DFT results

Compound  Symmetry  Case  Functional  Remark  Result
LaNi2Sn2  I4/mmm  r2SCAN structure  r²SCAN + spin-orbit coupling + Boltzmann transport with a constant mean free path  not checked against measurements  transverse ordinary magnetoresistance Δρ/ρ0 (three-axis mean, B × mean free path = 100 T·nm) 0.89 %; transverse ordinary magnetoresistance Δρ/ρ0 (three-axis mean, B × mean free path = 1000 T·nm) 21 %; longitudinal Lorentz-force magnetoresistance Δρ/ρ0 (three-axis mean, B × mean free path = 100 T nm) 0.33 %; longitudinal Lorentz-force magnetoresistance Δρ/ρ0 (three-axis mean, B × mean free path = 1000 T nm) 8.2 %
amorphous indium gallium zinc oxide with an atomic ratio of In:Ga:Zn = 4:2:3  -  O atom (bonded to 1 In, 2 Ga and 1 Zn; to 2 Ga and 1 Zn without the defect; 3.07 Å from the defect) at an O vacancy (charge +2; the missing O was bonded to 2 In, 1 Ga and 1 Zn; nearest metals Zn at 2.0 Å, In at 2.3 Å, In at 2.4 Å, Ga at 2.5 Å and Ga at 2.7 Å)  r2SCAN  such values missed their lab check; a learned potential made the glass  nuclear quadrupole coupling constant C_Q of ¹⁷O 4.71 MHz; EFG asymmetry parameter η 0.86
initially bare monoclinic HfO2 (-111) surface after exchanging 3.1 O nm⁻² for 2 F apiece  -  surface area of 1.31 nm² per cell  r²SCAN+rVV10  -  vacuum level shift relative to the unmodified surface, referenced to the electrostatic potential deep in the slab 0.54 eV
single Ta atom on freestanding 1H-MoTe2 monolayer with one Te vacancy in the top Te layer  -  at the top of the penetration barrier  r²SCAN+rVV10  -  E_def of the sheet 2.74 eV
gas-phase reaction WO2F2 → WOF2 + O  -  -  rev-vdW-DF2//PBE0-D3(BJ)  not checked against measurements  enthalpy of reaction at 298 K 732.6 kJ mol⁻¹
gaseous MoOS2⁺  -  doublet, rearranged, cation of: oxodisulfidomolybdenum  ωB97X-D3(BJ)  -  harmonic frequency ω_1 (of 6 modes, lowest first) 136 cm⁻¹; harmonic frequency ω_2 (of 6 modes, lowest first) 185 cm⁻¹; harmonic frequency ω_3 (of 6 modes, lowest first) 311 cm⁻¹; harmonic frequency ω_4 (of 6 modes, lowest first) 391 cm⁻¹; harmonic frequency ω_5 (of 6 modes, lowest first) 632 cm⁻¹; harmonic frequency ω_6 (of 6 modes, lowest first) 1123 cm⁻¹
tetragonal TiAl (titanium aluminide)  P4/mmm, No. 123  interstitial carbon (C_i), lowest-energy site, C coordinated by 2 Al and 4 Ti, C from CH4 with H2 as by-product  RPBE on rescaled r²SCAN geometries  not checked against measurements; run without spin, though r2SCAN would give the crystal moments  heat of solution without zero-point correction 0.78 eV; impurity solution energy after r2SCAN zero-point correction 0.24 eV
gaseous GaCl2(OtBu)⁻  -  doublet, anion of: (tert-butoxo)dichlorogallium  ωB97X-D3(BJ)  -  zero-point energy EZP 3.480 eV
amorphous SiO2 with 4.1 OH per nm²  -  reaction O-[C3H9Si]* + HfCl4 → O-HfCl3* + [C3H9Si]Cl at a full inhibitor layer of (dimethylamino)trimethylsilane (bound by SiMe3(NMe2) + H* → SiC3H9* + C2H7N; 2.8 per nm²), 1.45 nm² cell  rev-vdW-DF2//r²SCAN+rVV10  not checked against measurements; one patch of a glass that a learned potential made; the slab has a lower form  apparent barrier (transition state vs. separated reactants) 1.10 eV; ETS − EIS, with the adsorbed state as initial state (IS) 1.49 eV; adsorbed-product state energy with respect to the isolated reactants -0.58 eV; overall reaction energy, separated reactants to separated products -0.02 eV
TiSi(210) slab with one N atom substituted at the Ti site 5.1 Å below its Si/Ti-terminated surface  -  axes b < c < a, N relaxes off the site  r²SCAN+rVV10 on rescaled rev-vdW-DF2 geometries  the same calculation in rev-vdW-DF2 missed its lab check on pure metals  energy change on replacing one titanium atom with nitrogen drawn from gaseous NH3 less 3/2 H2, the removed atom going to solid titanium 4.19 eV
cyclo[C(CH3)(SiCl2)CHCHCHCH] adsorbed on Sc/Si-terminated ScSi(010) (axes c < a < b)  -  -  RPBE//rev-vdW-DF2  the same calculation in rev-vdW-DF2 missed its lab check; some starts fell apart, so it may be short-lived  formation energy relative to CH4(g), SiH4(g), HCl(g) and H2(g) 5.08 eV
Ru (0001), bare  -  reaction Ru(EtCp)(NC4H4) → Ru(EtCp)* + NC4H4* (Ru(EtCp)(NC4H4) = (ethylcyclopentadienyl)(pyrrolyl)ruthenium) at a full inhibitor layer of bis(dimethylamino)dimethylsilane (bound by SiMe2(NMe2)2 → SiC6H17N2* + ½ H2; 1.9 per nm²), A = 1.57 nm² per cell  r²SCAN+rVV10  the inhibitors move aside, over an unknown barrier  net Bader charge of the reacting N atom at the TS -1.10 e
oxygen vacancy with incorporated fluorine near the interface between amorphous Al2O3 and the amorphous InGaZnO4 beneath it  -  5.1 Å into the a-Al2O3 from interface 1  r2SCAN  one site in one model; shallow levels aren't counted  charge state stable throughout the band gap of amorphous InGaZnO4 1 e
amorphous InGaZnO4 with a low mass density of 4.75 g cm⁻³  -  In atom (bonded to 5 O; 3.94 Å from the defect) at interstitial H (charge +1; as a hydroxyl; nearest metals Zn at 2.4 Å, Ga at 2.5 Å, Ga at 2.6 Å, In at 2.8 Å and In at 3.0 Å)  r2SCAN  not checked against measurements; a learned potential made the glass; includes a lasting rearrangement of the glass; without the cell's charged background, about 0.2 eV higher per unit of positive charge; with the core hole its sign may differ  In 1s binding energy shift in the initial-state approximation, relative to the In mean in the pristine film 0.28 eV; change in the atom's initial-state In 1s binding energy on introducing the defect 0.14 eV
cleavage of the LaBr2–Br bond in gas-phase LaBr3  -  -  ωB97M-V//ωB97X-D3(BJ)  not checked against measurements  dissociation energy at 0 K 4.69 eV
an extra Ru atom in hydrogenated amorphous silicon carbonitride (SiCN:H) with 39% H  -  mean over cells' lowest sites  r²SCAN+rVV10 on r²SCAN geometries  not checked against measurements; the glass is a bond-switching model  (2+/+) CTL above the VBM 0.56 eV; (+/0) CTL above the VBM 0.94 eV; (0/-) CTL above the VBM 2.67 eV
clean NiAl(110)  -  surface Al atom (bonded to 6 Ni and 4 Al, and to N of the adsorbate; 0.1 Å above the adsorbate-free surface's top heavy atom) beside intact adsorbed NH2, θ = 1.08 nm⁻²  RPBE ΔSCF on r²SCAN+rVV10 geometries  its lab check passed, but had no case like this; its calibration, in a metal, may not carry over  Al 2p3/2 BE (vs. EF, one-point calibration to experiment) 72.71 eV
InAs (F-43m) with P on 6.25% of the As sites (1.1×10²¹ cm⁻³)  -  periodic array of neutral dopants, at the undoped r2SCAN+rVV10 lattice, no spin-orbit coupling  TASK on r²SCAN geometries  the same calculation in HSE06 missed its lab check  calculated Eg(doped) − Eg(undoped), taken between host-like band edges 0.030 eV
the gas-phase dissociation SiOF(OH)⁻ → SiO(OH)⁻ + F  -  -  ωB97M-V//ωB97X-D3(BJ)  not checked against measurements  dissociation energy D_0 4.66 eV
amorphous indium gallium zinc oxide with an atomic ratio of In:Ga:Zn = 2:1:1  -  O atom (bonded to 1 In and 2 Ga at 1.82 to 2.13 Å), pristine structure from quench run 1  r2SCAN  such values missed their lab check; a learned potential made the glass  nuclear quadrupole coupling constant C_Q of ¹⁷O 3.53 MHz; EFG asymmetry parameter η 0.17
HfZrO4  P21  Ta on Zr's site, an ordered alloy, with the pure elements as reservoirs  HSE06  a hybrid suits this metal reservoir poorly; not checked against measurements  energy of defect formation with the Fermi level at the gap centre 1.55 eV; equilibrium charge state for a mid-gap Fermi level 1 e; formation energy at the VBM for charge state +1 -1.32 eV; formation energy at the VBM for charge state 0 3.35 eV; formation energy at the VBM for charge state -1 8.47 eV
Cu (111), bare  -  bis(ethylcyclopentadienyl)ruthenium adsorbed on a full inhibitor layer of butanethiol (bound by BuSH → C4H9S* + ½ H2; 6.1 per nm²), less one molecule per cell,, A = 1.48 nm² per cell  optB88-vdW//r²SCAN+rVV10  not checked against measurements  molecular ΔE_ads (negative for binding) -1.03 eV
single water molecule incorporated molecularly or as two hydroxyl groups in amorphous indium gallium zinc oxide (In:Ga:Zn = 2:1:2)  -  at a site beside a void where it rests at charge 0 as a whole molecule, with O bonded to Zn at 2.07 Å  DD-PBE0  a learned potential made the glass; not checked against measurements, and a related check on crystals missed; one site in one model  energy difference ΔE (two hydroxyls minus intact molecule) -0.02 eV
wurtzite AlN  P63mc  Ni on Al's site, in its lowest form at each charge  r2SCAN  not checked against measurements  relaxation volume (charge state -2, electron reservoir at the VBM) 5.5 Å3; relaxation volume in charge state -2 with the Fermi level at the conduction band minimum -8.0 Å3; dE_f/dε_∥ ((001) biaxial strain, tension positive, charge state -2, EF = E_VBM) -313 meV/%; linear coefficient of E_f(ε) for uniaxial stress in the [100] direction, ε > 0 in tension, charge state -2, εF at the VBM -112 meV/%